First-principles data

Calculations on SrAuSb (P-6m2) with HSE06 hybrid DFT yield a mean density of states in a window of roughly ±0.2 eV centred on E_F of 0.107 states/eV per atom.
Calculations on Hf2ZrSe2Te4 (P3m1) (+0.8% strain applied along the [11-20] axis) with rVV10 yield a mean density of states in a window of roughly ±0.2 eV centred on E_F of 0.229 states/eV per atom, a strain energy E_s of 0.341 meV/atom and a tension-positive uniaxial stress of 0.544 GPa.
Calculations on CaY2InN (P4/mmm) with rSCAN yield a mean density of states in a window of roughly ±0.2 eV centred on E_F of 0.131 states/eV per atom.
Calculations on ZrPdSi2 (R-3m) with HSE06 hybrid DFT yield a mean density of states in a window of roughly ±0.2 eV centred on E_F of 0.156 states/eV per atom, an average electron speed at the Fermi level of 5.956 10⁵ m/s, an arithmetic mean of the Voigt and Reuss shear moduli of 56.59 GPa, a Young's modulus (Voigt–Reuss–Hill average) of 151.1 GPa, a single-crystal elastic constant C11 of 263.4 GPa and a single-crystal elastic constant C12 of 146.2 GPa.
Calculations on CaAg (Cmcm) with r2SCAN+SOC yield a mean density of states in a window of roughly ±0.2 eV centred on E_F of 0.555 states/eV per atom and an average electron speed at the Fermi level of 5.991 10⁵ m/s.
With WC, we obtain for La4Ag3Zn (P4/mmm) (at 8 GPa) a mean density of states in a window of roughly ±0.2 eV centred on E_F of 0.994 states/eV per atom.
With r2SCAN meta-GGA, we obtain for Ti3Nb (Amm2) a mean density of states in a window of roughly ±0.2 eV centred on E_F of 1.578 states/eV per atom, an average electron speed at the Fermi level of 2.626 10⁵ m/s, a polarization-averaged intraband plasma energy of 4.662 eV and a mean ρ_0 × λ over crystal directions of 7.124 10⁻¹⁶ Ω m².
Calculations on HfMnRuRh (F-43m) with DFT-LDA yield a mean density of states in a window of roughly ±0.2 eV centred on E_F of 0.676 states/eV per atom, an average electron speed at the Fermi level of 2.301 10⁵ m/s, a spin polarization near the Fermi level of 65.88 % and a max. atomic spin moment m_s of 3.316 μB.
With DFT (PBEsol), we obtain for Pt8Sn (I4/mmm) a mean density of states in a window of roughly ±0.2 eV centred on E_F of 0.984 states/eV per atom, an arithmetic mean of the Voigt and Reuss shear moduli of 64.79 GPa, a Young's modulus (Voigt–Reuss–Hill average) of 179.6 GPa, a single-crystal elastic constant C11 of 371.8 GPa, a single-crystal elastic constant C12 of 188.6 GPa and a single-crystal elastic constant C13 of 230.8 GPa.
With r2SCAN+SOC, we obtain for Zn4CuSi (P4/mmm) a mean density of states in a window of roughly ±0.2 eV centred on E_F of 0.249 states/eV per atom.
Calculations on Pd5Hg (Cmmm) (using the Pd5Zn cell parameters) with HSE06 hybrid DFT yield a mean density of states in a window of roughly ±0.2 eV centred on E_F of 0.633 states/eV per atom.
Calculations on SrAu2Al3 (P6/mmm) with HSE06 hybrid DFT yield a mean density of states in a window of roughly ±0.2 eV centred on E_F of 0.263 states/eV per atom.
With DFT-LDA, we obtain for HfMoS3Te (P3m1) a mean density of states in a window of roughly ±0.2 eV centred on E_F of 0.324 states/eV per atom.
Calculations on IrNi (Pmmn) (using the IrRh cell parameters) with DFT (PBEsol) yield a mean density of states in a window of roughly ±0.2 eV centred on E_F of 1.512 states/eV per atom, an average electron speed at the Fermi level of 2.426 10⁵ m/s, a polarization-averaged intraband plasma energy of 4.961 eV and a mean ρ_0 × λ over crystal directions of 6.517 10⁻¹⁶ Ω m².
With AM05, we obtain for Y2Ni2Te (P-6m2) (biaxially strained by +1% in the (0001) plane) a mean density of states in a window of roughly ±0.2 eV centred on E_F of 1.203 states/eV per atom.
Calculations on LaRhBiO6 (P312) with OFR2 yield a mean density of states in a window of roughly ±0.2 eV centred on E_F of 0.461 states/eV per atom, a spin polarization near the Fermi level of -78.28 % and a max. atomic spin moment m_s of 0.579 μB.
With r2SCAN+SOC, we obtain for Ti2VWN2 (P4mm) (using the Ti2TaWN2 cell parameters) a mean density of states in a window of roughly ±0.2 eV centred on E_F of 0.677 states/eV per atom.
With HSEsol+SOC, we obtain for TaMoSi (Cmcm) a mean density of states in a window of roughly ±0.2 eV centred on E_F of 0.375 states/eV per atom.
With BEEF-vdW, we obtain for H-phase Ti2AlC a mean density of states in a window of roughly ±0.2 eV centred on E_F of 0.357 states/eV per atom.
Calculations on Ti2ZrRh (P4/mmm) with vdW-DF3-opt2 yield a mean density of states in a window of roughly ±0.2 eV centred on E_F of 1.078 states/eV per atom and an average electron speed at the Fermi level of 2.815 10⁵ m/s.
Calculations on AlLaSn (I4/mmm) with SCAN (remark: doubtful: the average over energy may be far from the value at the Fermi level itself, and can even change the other way) yield a mean density of states in a window of roughly ±0.2 eV centred on E_F of 0.606 states/eV per atom.
With WC, we obtain for Au2In2Sb (P-3m1) (remark: doubtful) a mean density of states in a window of roughly ±0.2 eV centred on E_F of 0.385 states/eV per atom.
With r2SCAN+SOC, we obtain for LaScIn4 (P6/mmm) (remark: doubtful) a mean density of states in a window of roughly ±0.2 eV centred on E_F of 0.419 states/eV per atom.
With HSEsol, we obtain for HfZr2Se3Te3 (P3m1) (at 1.5 GPa) a mean density of states in a window of roughly ±0.2 eV centred on E_F of 0.143 states/eV per atom.
With DFT-LDA, we obtain for Sr2PdGa3 (P-6m2) a mean density of states in a window of roughly ±0.2 eV centred on E_F of 0.616 states/eV per atom.
Calculations on Zr6IrPd (I4/mmm) with HSE06 hybrid DFT yield a mean density of states in a window of roughly ±0.2 eV centred on E_F of 0.731 states/eV per atom.
Calculations on InGa2PBi2 (P3m1) with DFT-LDA yield a mean density of states in a window of roughly ±0.2 eV centred on E_F of 0.128 states/eV per atom.
With DFT (PBEsol), we obtain for Ba5Mg (P4/mmm) a mean density of states in a window of roughly ±0.2 eV centred on E_F of 1.649 states/eV per atom, an arithmetic mean of the Voigt and Reuss shear moduli of 6.41 GPa, a Young's modulus (Voigt–Reuss–Hill average) of 15.71 GPa, a single-crystal elastic constant C11 of 20.45 GPa, a single-crystal elastic constant C12 of 2.97 GPa and a single-crystal elastic constant C13 of 7.50 GPa.
Calculations on FeCo2PdN (P4/mmm) (+1.12% shear deformation between [110] and [001]) with r2SCAN meta-GGA yield a mean density of states in a window of roughly ±0.2 eV centred on E_F of 0.569 states/eV per atom, a spin polarization near the Fermi level of -75.03 %, a max. atomic spin moment m_s of 2.938 μB, a strain energy E_s of 0.349 meV/atom and a shear stress τ of 0.903 GPa.
With DFT-LDA, we obtain for WH (P63/mmc) a mean density of states in a window of roughly ±0.2 eV centred on E_F of 0.328 states/eV per atom and an average electron speed at the Fermi level of 4.927 10⁵ m/s.
Calculations on Ta2Se (P4/nmm) (-0.8% uniaxial strain along [110]) with DFT-LDA yield a mean density of states in a window of roughly ±0.2 eV centred on E_F of 0.670 states/eV per atom.
Calculations on Zr3MnO (Pm-3m) with DFT-LDA yield a mean density of states in a window of roughly ±0.2 eV centred on E_F of 0.909 states/eV per atom, a spin polarization near the Fermi level of -13.95 % and a max. atomic spin moment m_s of 3.173 μB.